According to rSCAN, the V-Co compound VCo3 (Pm-3m, no. 221) has a calculated energy gap of 0.0 eV.
At the DFT (PBEsol) level, Zn2Ga3AlO8 (zinc gallium aluminum oxide) (R-3m, no. 166) ([1-100], [0001] shear strain component = +1.8%) shows an average electron effective mass of 0.26 mₑ.
According to r2SCAN meta-GGA, the Sr-Ag compound Sr5Ag (P4/mmm, no. 123) has a calculated energy gap of 0.0 eV.
According to DFT-LDA, Hf4NbC4 (hafnium niobium carbide) (I4/m, no. 87) (-1% equibiaxial strain in (001)) has a calculated energy gap of 0.0 eV.
According to SevenNet-l3i5 (machine-learned potential), the Ca-Cu-Ga compound Ca2Cu3Ga (R-3m, no. 166) has a bulk modulus B0 of 62 GPa.
According to DFT (PBEsol), AgCaFTe (P4/nmm, no. 129) (+1% uniaxial deformation along [001]) (remark: doubtful) has a mh* (harmonic average over directions) of 0.406 mₑ.
At the DFT (PBEsol) level, Ru2IrO6 (ruthenium iridium oxide) (P-3m1, no. 164) (-1.6% equibiaxial strain in (0001)) shows a density of states N(E) averaged over approximately EF ± 0.2 eV of 0.387 states/eV per atom, a strain energy per atom of 4.951 meV atom⁻¹ and an average in-plane normal stress (+ tensile, − compressive) of -4.685 GPa.
At the HSE06 hybrid DFT level, KNa2VO4 (I-42m) shows a calculated min. direct gap of 5.634 eV and a mh* (harmonic average over directions) of 3.978 mₑ.
According to SOGGA, the Co-Ag-Al compound Co2Ag3Al3 (P4/mmm, no. 123) has a density of states N(E) averaged over approximately EF ± 0.2 eV of 0.490 states/eV per atom, a spin polarisation near the Fermi level of 4.52 % and a max. atomic spin moment ms of 0.514 μ_B.
At the MACE-MPA-0+D3(BJ) (machine-learned potential) level, ZnAc2O4 (zinc actinium oxide) (I4/mmm, no. 139) ((001) in-plane biaxial strain of +1%, no out-of-plane cell relaxation) shows an average in-plane normal stress (+ tensile, − compressive) of 3.102 GPa.
At the MACE-MPA-0 (machine-learned potential) level, KNaZn3O4 (Cm) shows a bulk modulus B0 of 73 GPa.
At the DFT (PBEsol) level, MgS4Se2Zn5 (P3m1, no. 156) (pressurized to 3 GPa) shows an atomic volume of 20 Å³ per atom.